Formula & Symmetry & System & Theory & Remark & Result \\
\hline
zinc indium sulfide (ZnIn2S4) & - & substitutional bismuth on the zinc site in a sheet, at an equibiaxial in-plane strain of +1.2%, 1 of every 4 replaced & r²SCAN+rVV10 & doubtful & vacuum work function 3.7 eV \\
WS2 & - & neutral S-on-W antisite in a sheet, 36-atom cell & HSE & doubtful & calculated maximum bandgap in the neighbourhood of the Fermi energy 0.873 eV \\
In2Ga6P6SbAs & #1 & - & MACE-MPA-0 (machine-learned potential) & - & shear modulus (VRH average) 35.18 GPa; E_VRH 90.36 GPa; highest Gamma-point phonon wavenumber of the calculated cell 346.5 cm^-1; ΔH_mix relative to InGa3P3As (P1) and InGa3P3Sb (P1) 2.170 meV/atom; ν (Hill average) 0.284; empirical Vickers hardness estimate 5.313 GPa \\
ScGaN2 & P-4m2 & - & GGA-PBEsol & - & length of lattice vector a 3.310 Å; c lattice constant 4.676 Å \\